Simulation summary

According to SCAN, ordered Sn₀.₅Ge₀.₅C [R3m, rhombohedral] has a calculated band gap of 1.3 eV. According to PBE, a (10-10) slab of hexagonal iron monogermanide (10.0 Å film) has a DOS within ~0.2 eV of E_F of 0.635 states/eV per atom, a spin polarisation of the electronic states near the Fermi level of -30.16 % and a highest spin magnetic moment among all atomic sites of 2.087 Bohr magnetons. At the PBE+D3(BJ) level, neutral Sb on the Se site (SbSe) (next to 3 Bi and 3 Sb) in BiSb₃Se₃Te₃ [Cm, monoclinic] (30-atom cell) (remark: doubtful) shows a M_tot per cell of 0.421 Bohr magnetons and a highest spin magnetic moment among all atomic sites of 0.035 Bohr magnetons. At the PBE level, Zr₃Si₃N₈ [Pm, monoclinic] shows a V/N of 14 A^3/atom. At the LAK level, the (100) surface of stishovite (SiO2) [P42/mnm] (6.3 Å film) shows an electron affinity (EA) of 3.8 eV. In experiments on SiO2 (amorphous), the electron affinity is 0.9 eV (298 K). At the r2SCAN+D3(BJ) level, Na₆B₂Se₅S [P1, triclinic] shows a m_e* of 1.49 m_0. At the revPBE level, a neutral O vacancy in MgZnO2 [P-4m2] (32-atom cell, from the pure elements) (remark: doubtful: it includes the strain energy of another functional's geometry) shows an E_f of 4.3 eV. According to PBEsol, VS [Pnma] (remark: doubtful: it includes the strain energy of another functional's geometry) has a formation enthalpy of -1.1 eV per atom. Measurements on VS (phase not stated) find a formation enthalpy of -45 kcal/mol (298 K). According to PET-MAD-S 1.6 (machine-learned potential), a neutral Ti-on-V antisite in VTiSi2 [Pmmm] (32-atom cell, from the pure elements) has an E_f of -0.5 eV. At the PBEsol level, the (001) surface of Fe2CoO3 [I4/mmm] (6.3 Å film) shows an average nearest-neighbor distance ⟨d_NN⟩ of 2.059 angstrom, a distance between the top and bottom atomic planes of the slab of 4.332 angstrom and a minimum atomic pair distance r_min of 1.995 angstrom. According to LAK, In substituting for Pb in PbSi2N4 [I-42d] (1 in 4) has a calculated gap between the highest occupied and lowest unoccupied levels of 0.000 eV. At the AM05 level, Li substituting for Pd (next to 4 Mn, 4 Ni and 4 Pd) in MnFePd3Ni3 [Pmmm] (16.7% Li) shows a DOS within ~0.4 eV of E_F of 0.732 states/eV per atom, a spin polarisation of the electronic states near the Fermi level of -32.85 %, a M_tot per cell of 18.63 Bohr magnetons and a highest spin magnetic moment among all atomic sites of 3.706 Bohr magnetons. According to PBE+D3, an ultrathin sheet of P-aurous bromide (3 layers) has an ionisation energy of 5.0 eV. According to PBEsol, a (001) slab of SnOS [P2₁3, cubic] (5.7 Å film) has a surface energy per unit area of 0.4 J m⁻². At the PBE level, a (11-20) slab of niobium hemicarbide (Nb₂C) [P-3m1, trigonal] (7.8 Å film) shows an electron work function of 3.4 eV. At the PBE level, a (001) slab of monoclinic GaAlO₃ [C2/m, monoclinic] (11.1 Å film) shows an electron affinity (EA) of 4.9 eV. According to PBEsol, the (110) surface of zinc-blende SiGe [F-43m] (5.9 Å film, hydrogen-capped) has a centre-to-centre vertical distance between the film's highest and lowest atoms other than hydrogen of 3.862 angstrom and a minimum interatomic distance excluding H atoms of 2.382 angstrom. According to PET-MAD-S 1.6+D3(BJ) (machine-learned potential), a sheet of ScAgP2S6 [P-31c] (1 layer) has a formation enthalpy of -0.8 eV per atom. At the PBE level, a (110) slab of titanium disulphide (TiS₂) [I-42d, tetragonal] (7.6 Å film) (remark: doubtful: the cells may differ in a second way, such as a distortion that only some of them made, so their differences needn't come from the stated change) shows an ionisation energy of 6.7 eV. According to PBEsol, HfZrTa₂O₈ [I-4, tetragonal] has a volumetric mass density of 9.751 g/cm³, an average nearest-neighbor distance ⟨d_NN⟩ of 2.008 angstrom, a lattice constant a of 5.042 angstrom, a lattice constant c of 10.18 angstrom, a mean interatomic distance between zirconium and its 4 nearest neighbouring atoms of 2.131 angstrom and a mean interatomic distance between tantalum and its 4 nearest neighbouring atoms of 1.985 angstrom. At the r2SCAN+rVV10 level, a (100) slab of RuC₂ [Pmmn, orthorhombic] (6.4 Å film) shows an electron work function of 4.8 eV. According to PBEsol, a (0001) slab of lutecium (Lu) [P6₃/mmc, hexagonal] (8.0 Å film) has a surface energy per unit area of 1.3 J m⁻². According to r2SCAN, C incorporated on the N sublattice (CN) (1-fold site) in GaAlNAs [P3m1, trigonal] (12.5% C) has a DOS within ~0.4 eV of E_F of 0.091 states/eV per atom. According to PBE, ordered Cs₀.₅K₀.₅Br [R-3m, rhombohedral] has a formation enthalpy of -1.8 eV per atom.